| Compound | Symmetry | Case | Method | Remark | Result |
|---|---|---|---|---|---|
| AuNb₂ | Fmmm, No. 69 | - | DFT (r2SCAN) | - | D(E) averaged from about 0.4 eV below to about 0.4 eV above E_F 0.625 states/eV per atom; modulus of rigidity (Hill average) 51.05 GPa; isotropic Young's modulus in the Voigt–Reuss–Hill (VRH) scheme 140.1 GPa; isotropic Poisson ratio (VRH) 0.372; v_L (polycrystal) 4.559 km s⁻¹; v_t (polycrystal) 2.059 km s⁻¹ |
| La8PtPd5 | I-4 | Ni substituting for Pd (site 1 of 2), 1 in 10 | DFT (r2SCAN) | - | unit cell dimension a 9.126 Å; lattice constant c 9.232 Å; doped-site bond distance d_avg, averaged over the 4 nearest neighbours 2.818 Å; volumetric strain based on volume per atom -0.810 % |
| La4Ni4Ge2AsP | Imm2 | - | DFT (r2SCAN) | - | heat of formation -1.01 eV/atom |
| C₅Hf₂Ti₆ | Cm, No. 8 | Ta_Hf (4-fold site), 1 of 4 replaced | r2SCAN+SOC | - | D(E) averaged from about 0.4 eV below to about 0.4 eV above E_F 0.442 states/eV per atom |
| NiBiTe | P3m1 | Sb substituting for Bi, 1 in 9 | DFT (r2SCAN) | - | ΔE_sub -0.08 eV |
| BeP₄Si₂Zn | I-4, No. 82 | Cu_Zn, 1 of 4 replaced | vdW-DF2 | - | ΔE_sub 0.96 eV |
| Y6RuI10 | P-1 | neutral O interstitial, 34-atom cell | CAM-B3LYP | doubtful | theoretical largest spacing between adjacent energy levels near the Fermi level 3.164 eV |
| LaY2ScP4 | P2/m | Si substituting for P (next to 1 La, 2 Sc and 3 Y), 1 in 16 | mBEEF | doubtful: it includes the strain energy of another functional's geometry | ΔE_sub 2.85 eV |
| Zn5SSe2Te2 | Cm | (010) surface, 6.1 Å film | hybrid DFT (HSE06) | - | theoretical lowest direct band-gap energy E_dir 2.830 eV |
| Br₃In | C2/m, No. 12 | 2D sheet, 2 monolayers | PBEsol+D3 | - | ionisation energy 7.02 eV |
| LaO₂ | Amm2, No. 38 | - | DFT-PBEsol | - | volume 15.1 A^3/atom |
| PtSi₂Ti₂(100) | P4/mbm, No. 127 | 6.2 Å slab | r2SCAN+SOC | doubtful: it includes the strain energy of another functional's geometry | surface energy 2.09 J/m2 |
| CoFe₃Ti₆Zn₂ | I4mm, No. 107 | - | DFT (r2SCAN) | doubtful | volume 14.0 A^3/atom |
| GaHf₂Mn₃ | R-3m, No. 166 | neutral Hf_Mn, 24-atom supercell, referenced to the pure elements | DFT (r2SCAN) | - | defect formation energy 0.81 eV |
| Mg₄Pt₂Y | P4₂/mnm, No. 136 | neutral V_Pt, 28-atom supercell, referenced to the pure elements | mBEEF | doubtful: it includes the strain energy of another functional's geometry | defect formation energy 3.00 eV |
| GeTaTi₂(110) | P4/mmm, No. 123 | 9.4 Å slab | hybrid DFT (HSE06) | - | work function 4.59 eV |
| Ag₂BaGa₂Mg₂ | R-3m, No. 166 | In_Ga, 1 of 8 replaced | hybrid DFT (HSE06) | - | ΔE_sub 0.02 eV |
| CdMgS₂ | P-4m2, No. 115 | Au_Mg, 1 of 8 replaced | PBEsol+D3(BJ) | - | total spin magnetic moment of the cell 0.932 μB; largest on-site spin moment 0.260 μB |
| Mn3B2O6 | Pnnm | N substituting for O (site 2 of 2), 1 in 24 | r2SCAN+rVV10 | not the ground state | total spin magnetic moment of the cell 59 μB; largest on-site spin moment 4.422 μB |
| Ga₃Ni₄SiY₂ | P-4m2, No. 115 | neutral Ni_Ga (4-fold site), 30-atom supercell, referenced to the pure elements | hybrid DFT (HSE06) | doubtful: it includes the strain energy of another functional's geometry | defect formation energy 1.18 eV |
| Co₂Ni₄Pd(11-20) | R-3m, No. 166 | 6.3 Å slab | r2SCAN+rVV10 | - | D(E) averaged from about 0.2 eV below to about 0.2 eV above E_F 0.972 states/eV per atom; spin polarization near the Fermi level -70.21 %; largest on-site spin moment 2.172 μB |
| Co₆Ni₂ScTi₃ | R3m, No. 160 | - | DFT (r2SCAN) | doubtful | total magnetic moment per atom 0.51 μB per atom |
| Cu₉Ga₂Sc | C2/m, No. 12 | Hg_Ga, 1 of 6 replaced | DFT (r2SCAN) | - | ΔE_sub 0.35 eV |
| MgPt₂Si₂Y(11-20) | P-3m1, No. 164 | 8.4 Å slab | r2SCAN+SOC | - | work function 4.30 eV |